H2O2 on Ir(111) with 7.8 preadsorbed CO per nm² (in-plane cell area 1.03 nm²) was studied in rev-vdW-DF2, where its net Bader charge on the adsorbate equals 0.06 e, its work function change on adsorption equals -0.47 eV and its highest harmonic wavenumber of the adsorbate equals 3518 cm-1. An In atom (bonded to 5 O; 2.83 Å from the defect) at interstitial H (charge -1; as a hydroxyl; nearest metals In at 2.6 Å, In at 2.7 Å, In at 2.8 Å, Zn at 3.2 Å and In at 3.2 Å) in non-crystalline In–Ga–Zn oxide with [In]:[Ga]:[Zn] = 4:1:1 was studied in HSE06 on r2SCAN geometries (remark: such values missed their lab check, which had only other elements; a learned potential made the glass; it may ionize in a larger cell; metals trap two of the electrons, and in HSE06 such forms are almost never as stable as charge +1), where its quadrupole coupling C_Q of ¹¹⁵In equals 103 MHz. solid Ti(iPr-amd)(C5Me5)(Et) (molecular crystal, space group P21/c, 8 formula units per primitive cell) was studied in PBE0-D4//rev-vdW-DF2 (remark: the same calculation in rev-vdW-DF2 missed its lab check on differences between like compounds), where its static sublimation energy (no vibrations) equals 100.2 kJ/mol, its sublimation enthalpy at 298 K (estimated as the static energy minus 2RT) equals 95.3 kJ/mol and its D4 dispersion part of the static sublimation energy equals 118.1 kJ/mol. Within PBEsol ΔSCF on HSE06 geometries, an O atom (bonded to 2 Al at 1.77 to 1.82 Å and 1 In at 2.32 Å; bonded to the added In; 1.8 Å into the amorphous Al2O3 from the interface) at In on Al's site (charge 0; 2.1 Å into the amorphous Al2O3 from the interface) in a stack of non-crystalline Al2O3 layer over a non-crystalline InGaZn4O7 underlayer (remark: atoms' shifts narrowly missed their lab check; one small model of the interface) is found to have a core-level O 1s binding-energy shift (relative to the mean line inside the amorphous Al2O3 without the defect) of -0.03 eV, an initial-state part of the O 1s shift (relative to the mean line inside the amorphous Al2O3 without the defect) of 0.44 eV and a final-state (screening) part of the O 1s shift (relative to the mean line inside the amorphous Al2O3 without the defect) of -0.47 eV. the reaction Ru(acac)2(CO)2* + H* → Ru(acac)(CO)2* + Hacac* on Ru(10-11) (Hacac: acetylacetone (enol), acac: acetylacetonate) was studied in harmonic transition-state theory on optB88-vdW//rev-vdW-DF2 (remark: the same calculation in rev-vdW-DF2 missed its lab check on barriers; the path may rise further; the barrier may be far too high, as the path may not begin at the reactant's lowest pose; only an estimate, as no saddle converged), where its log10 of the forward rate constant in s⁻¹ (200 °C, per site at unit coverages) equals -3.6, its log10 of the forward rate constant in s⁻¹ (300 °C, per site at unit coverages) equals -0.5, its log10 of the forward rate constant in s⁻¹ (400 °C, per site at unit coverages) equals 1.7 and its log10 of the backward rate constant in s⁻¹ (300 °C, per site at unit coverages) equals -3.9. Within PBEsol ΔSCF on r2SCAN+rVV10 geometries, a C atom (in C6H20AlN3; bonded to 3 H and N; C-N 1.48 Å; one of 5 alike) of reacted Al(NMe2)3 (turned into C6H20AlN3 (with H2 from the slab, on O)) on α-quartz SiO2(0001) with 9.7 geminal silanols per nm² (coverage 0.70 per nm²) (remark: its lab check passed, but had no case like this; other products may be lower) is found to have a core-level C 1s binding energy (from the vacuum level of the adsorbate-free surface, calibrated to one measured line) of 292.14 eV. A Zn atom (neighbours O at 1.94, 1.94 and 2.03 Å; H at 1.76 Å; nearest metal In at 3.08 Å; 1.76 Å from the defect) at an O vacancy holding two H (charge +2; as one H on metal and a hydroxyl; the missing O was bonded to 2 In and 2 Zn; nearest metals Zn at 1.9 Å, In at 2.2 Å, In at 2.5 Å, Zn at 2.6 Å and Ga at 3.3 Å) in non-crystalline In–Ga–Zn oxide with [In]:[Ga]:[Zn] = 1:1:2 was studied in HSE06 on r2SCAN geometries (remark: such values missed their lab check; a learned potential made the glass), where its quadrupole coupling C_Q of ⁶⁷Zn equals -22.2 MHz and its field-gradient asymmetry η equals 0.68. Within r2SCAN ΔSCF on r2SCAN+rVV10 geometries, an O atom (in a molecule with no bond to the surface; bonded to H and C; accepting an H bond from N, donating an H bond to N) of intact adsorbed MeOH on amorphous Si3N4 with 4.3 NH2 and 4.3 NH per nm² (coverage 0.86 per nm²) (remark: not checked against measurements; one small patch, and a learned potential made the glass; the surface is metastable, as it has a lower form) is found to have a core-level O 1s binding-energy shift (relative to O bonded to H and C in gaseous MeOH) of -2.60 eV, an initial-state part of the O 1s shift (relative to O bonded to H and C in gaseous MeOH) of -0.77 eV and a final-state (screening) part of the O 1s shift (relative to O bonded to H and C in gaseous MeOH) of -1.83 eV. Cu_i diffusion in anatase titanium(IV) oxide (path: the lowest for long-range travel, charge +1) was studied in HSE06 (remark: not checked against measurements), where its lowest principal value of the saddle's elastic dipole less the ground state's orientation average (positive if it expands the crystal) equals -3.7 eV, its middle principal value of the saddle's elastic dipole less the ground state's orientation average (positive if it expands the crystal) equals 2.3 eV and its highest principal value of the saddle's elastic dipole less the ground state's orientation average (positive if it expands the crystal) equals 7.6 eV. An ordered monolayer of the alkyne C10H18 (R-C≡CH → RCC* + ½ H2, R = octyl) on bare (111)-oriented rhodium surface (4.02 molecules/nm², 1 per cell) was studied in rev-vdW-DF2 (remark: this kind of calculation missed its lab check; such tilts were far too large), where its tilt of the tails from the surface normal equals 46 degrees. Within HSE06, a Rh_Mo center in 2H-molybdenum(IV) telluride (space group P6_3/mmc, #194) (using elemental reference phases for the atomic chemical potentials) (remark: a hybrid suits this metal reservoir poorly; not checked against measurements) is found to have a formation energy with Fermi level in mid gap of 0.77 eV, a most stable charge with Fermi level in mid gap of 0.00 e, a formation energy with Fermi level at valence band top (charge +1) of 0.50 eV, a formation energy with Fermi level at valence band top (charge 0) of 0.77 eV and a formation energy with Fermi level at valence band top (charge -1) of 1.48 eV. nitrogen vacancy (V_N) in the vicinity of the Al2O3/Al0.25Ga0.75N(0001) interface (1.5 Å deep in Al0.25Ga0.75N, interface 1, Ga-face (0001) Al0.25Ga0.75N/Al2O3) was studied in TASK (remark: one site in one model; the defect moves or rebonds away from this site; a lower state of another sort isn't counted; the same calculation in HSE06 missed its lab check), where its transition level above valence band of Al0.25Ga0.75N (+3/+1) equals 1.16 eV. Within PW6B95-D3(BJ)//ωB97X-D3(BJ), the gas-phase ligand exchange Rh(hfac)(CO)2 + BH3 → RhH(CO)2 + BH2OC(CF3)(CHC(CF3)(O)) (hfac: hexafluoroacetylacetonate) (remark: not checked against measurements; one step's saddle wasn't found in DFT) is found to have a transition-state enthalpy at 298 K (relative to the separated reactants, singlet path, step 2 of 2) of -34.7 kJ/mol. Within r2SCAN, an O atom (bonded to 1 In and 2 Ga; 2.83 Å from the defect) at an O vacancy (charge 0; the missing O was bonded to 2 In and 2 Ga; nearest metals Ga at 1.7 Å, Ga at 1.8 Å, In at 2.0 Å, In at 2.4 Å and In at 3.5 Å) in non-crystalline In–Ga–Zn oxide with [In]:[Ga]:[Zn] = 3:2:1 (remark: such values missed their lab check; a learned potential made the glass; includes a lasting rearrangement of the glass) is found to have a quadrupole coupling C_Q of ¹⁷O of 4.58 MHz and a field-gradient asymmetry η of 0.37. Within r2SCAN, an O atom (of a hydroxyl; neighbours Ga at 1.91 Å (which has 4 O), Ga at 2.12 Å (5 O); H at 0.967 Å; 0.97 Å from the defect) at interstitial H (charge -1; as a hydroxyl; nearest metals Ga at 2.6 Å, Ga at 2.7 Å, In at 2.9 Å, Ga at 3.0 Å and Ga at 3.4 Å) in glassy InGaZnO4 (remark: not checked against measurements; a learned potential made the glass; metals trap two of the electrons, and in HSE06 such forms are almost never as stable as charge +1; includes a lasting rearrangement of the glass; without the cell's charged background, about 0.2 eV higher per unit of positive charge; with the core hole its sign may differ) is found to have an initial-state O 1s binding-energy shift (relative to its element's mean in the defect-free film) of 0.47 eV and an initial-state O 1s binding-energy shift (relative to the same atom without the defect) of 1.05 eV. Within harmonic transition-state theory on RPBE//rev-vdW-DF2, the reaction CH3N(CH)CH* → CH3NCH* + CH* on Pt(111) is found to have a log10 of the forward rate constant in s⁻¹ (200 °C) of 3.8, a log10 of the forward rate constant in s⁻¹ (300 °C) of 5.6, a log10 of the forward rate constant in s⁻¹ (400 °C) of 6.9 and a log10 of the backward rate constant in s⁻¹ (300 °C, per site at unit coverages) of 1.5. Within r2SCAN ΔSCF, a Ga atom (with a share of the trapped electrons; neighbours O at 1.87, 1.88 and 1.93 Å; nearest metal Ga at 2.41 Å; 3.5 Å from the defect) at interstitial H (charge -1; as a hydroxyl; nearest metals Ga at 2.3 Å, Ga at 2.5 Å, Ga at 2.6 Å, Ga at 2.7 Å and Ga at 2.9 Å) in amorphous InGaO_x (In/Ga = 1/5) (remark: not checked against measurements; a learned potential made the glass; metals trap two of the electrons, and in HSE06 such forms are almost never as stable as charge +1; includes a lasting rearrangement of the glass; without the cell's charged background, about 0.2 eV higher per unit of positive charge) is found to have a core-level Ga 2p binding-energy shift (relative to its element's mean in the defect-free film) of -0.77 eV. the aqueous-phase reaction of H2O with Si(OH)3-SiH2F (Si cluster model) that breaks the Si-Si bond (extra explicit H2O: 3, medium: pure water, mechanism: associative) was studied in ωB97M-V/SMD//B3LYP-D4 (remark: this method missed its lab check), where its Gibbs energy of the reactant complex relative to the separated reactants (25 °C) equals 9.9 kJ/mol, its Gibbs energy of the first transition state relative to the separated reactants (Si-O forms, 25 °C) equals 47.0 kJ/mol, its Gibbs energy of the first intermediate relative to the separated reactants (adduct, 25 °C) equals 43.2 kJ/mol, its Gibbs energy of the second transition state relative to the separated reactants (Si-Si breaks and H transfer, 25 °C) equals 97.0 kJ/mol, its Gibbs energy of the second intermediate relative to the separated reactants (with the bond broken and a new group on the center, 25 °C) equals 63.6 kJ/mol and its Gibbs energy of the third transition state relative to the separated reactants (3 H transfers, 25 °C) equals 64.5 kJ/mol. Within optB86b-vdW on r2SCAN geometries, a Mo_V center in vanadium aluminium carbide (space group P6_3/mmc, #194) (remark: not checked against measurements) is found to have a solution energy (against bulk Mo and bulk V) of 0.64 eV. A surface Cu atom (bonded to H and 8 Cu, and to Si of the adsorbate; 0.1 Å above the adsorbate-free surface's top heavy atom; one of 3 alike) beside reacted trisilylamine (split into H8NSi3 (on Cu) and H (on Cu)) on bare (100)-oriented copper surface (adsorbate coverage of 0.99 per nm²) was studied in PBEsol ΔSCF on r2SCAN+rVV10 geometries (remark: its lab check passed, but had no case like this; other products may be lower), where its core-level Cu 2p3/2 binding energy (from the Fermi level, calibrated to one measured line) equals 933.01 eV and its core-level Cu 2p3/2 binding-energy shift (relative to the substrate's own line) equals 0.20 eV. Within HSE06 on r2SCAN geometries, a Ga atom (bonded to 4 O at 1.82 to 1.88 Å) (the highest in coupling of 3 such) in non-crystalline In–Ga–Zn oxide with [In]:[Ga]:[Zn] = 1:4:1 (undefected host, quenched structure no. 3) (remark: such values missed their lab check; a learned potential made the glass) is found to have a quadrupole coupling C_Q of ⁷¹Ga of 21.6 MHz. Within rev-vdW-DF2, the band of the rock of CH3 bonded to N (the highest in wavenumber of 3 such; one mode per cell) at the reacting site after the step SiMe3(NMe2) → SiMe3* + NMe2* on bare monoclinic ZrO2 (-111) slab (in-plane cell area of 1.3 nm²) (remark: such values missed their lab check in r2SCAN+rVV10; the product may have lower forms) is found to have a harmonic wavenumber of 1167 cm-1. Within binary-encounter-Bethe (BEB) theory on G0W0 levels//ωB97X-D3(BJ), gaseous PtCl(CO) (name: carbonylchloroplatinum) (remark: not checked against measurements) is found to have an electron-impact ionization rate coefficient (Maxwellian electrons, kT = 2 eV) of 3.6e-16 m³/s, an electron-impact ionization rate coefficient (Maxwellian electrons, kT = 3 eV) of 2.9e-15 m³/s, an electron-impact ionization rate coefficient (Maxwellian electrons, kT = 5 eV) of 1.9e-14 m³/s and an electron-impact ionization rate coefficient (Maxwellian electrons, kT = 10 eV) of 9.3e-14 m³/s. Within HSE06-D3//r2SCAN+rVV10, RuO4 adsorbed on fluorinated bixbyite In2O3(111), with 3.4 bridging F per nm² (coverage 0.56 per nm², intact) (remark: not checked against measurements) is found to have an adsorption energy (negative if bound) of -0.87 eV. the aqueous oxidation of the Si-H bond of SiF3-H by H2O2 with F⁻ (3 extra explicit H2O, preassociated etchant at 1 mol/L, multistep oxidation) was studied in B3LYP-D4/C-PCM (remark: this method missed its lab check), where its Gibbs energy rise at 25 °C (between the two points that set ωB97M-V's barrier) equals 61.7 kJ/mol. Within HSE06, diffusion of the Al self-interstitial in bulk corundum Al2O3 (charge state +3) (remark: the same calculation in r2SCAN missed its lab check; no finite-size charge correction) is found to have a migration barrier of 1.39 eV. Within r2SCAN, an Y_Ca center in calcium difluoride (space group Fm-3m, #225) (N↑ − N↓ equivalent to 1 μB at q = 0 and 0 μB at q = -1, higher-lying local minimum at q = 0) (remark: one charge is never the lowest (negative U); such energies were too low in their lab check) is found to have a vertical photoionization energy (electron release from charge -1) of 2.04 eV and a vertical emission energy if radiative (hole capture at charge -1) of 5.99 eV. Within r2SCAN+rVV10 with HSE06 band edges + a hydrogenic model with r2SCAN's band mass, a Li_i center in As1 In4 P3 (space group P-43m, #215) (ordered phase of the alloy) (remark: a lower state may be missing) is found to have a transition level above valence band (+1/0) of 1.14 eV and a transition level below conduction band (+1/0) of 0.01 eV. Within r2SCAN, the C_O–Sc_Hf pair in ferroelectric orthorhombic hafnium(IV) oxide (charge +3, at a 3-fold site of O, C1 symmetry, local vibrational mode: the 3rd highest of 3) (remark: may lie within the host's longitudinal optical band) is found to have a share of the mode's kinetic energy (on an O 1.31 Å from the defect's C) of 0.42, a share of the mode's kinetic energy (on an O 1.33 Å from the defect's C) of 0.40 and a share of the mode's kinetic energy (on the defect's C) of 0.14. gaseous W(PF3)2 (name: bis(trifluorophosphine)tungsten) was studied in G0W0@ωB97X-D3(BJ)//ωB97X-D3(BJ) (remark: not checked against measurements), where its binding energy of occupied level 1 (counted from the highest, with levels of like energy grouped) equals 7.4 eV, its binding energy of occupied level 2 (counted from the highest, with levels of like energy grouped) equals 7.9 eV, its binding energy of occupied level 3 (counted from the highest, with levels of like energy grouped) equals 8.3 eV, its binding energy of occupied level 4 (counted from the highest, with levels of like energy grouped) equals 8.9 eV, its binding energy of occupied level 5 (counted from the highest, with levels of like energy grouped) equals 12.3 eV and its binding energy of occupied level 6 (counted from the highest, with levels of like energy grouped) equals 12.6 eV. The Hf_Y–H_i pair in cubic yttrium sesquioxide (space group Ia-3, #206) (charge -1, spin 1/2, on the Y site with 6 O at a mean 2.28 Å, about C1 symmetry, nucleus: H with 4 Y at 2.28 to 2.37 Å and 5 O at 2.54 to 2.61 Å, part of the defect, 4.23 Å from the atom with the most spin) was studied in HSE06, where its isotropic ¹H hyperfine coupling a equals 0.12 MHz, its axial ¹H hyperfine coupling b (A∥ = a + 2b) equals 0.40 MHz and its net spin on the atom (in its Voronoi cell) equals 0.000 electrons. Within CCSD(T)//ωB97X-D3(BJ), the gas-phase dissociative ionization e⁻ + SiMe3(StBu) → SiMe3⁺ + StBu + 2 e⁻ (remark: not checked against measurements) is found to have a thermochemical threshold energy at 0 K of 10.13 eV.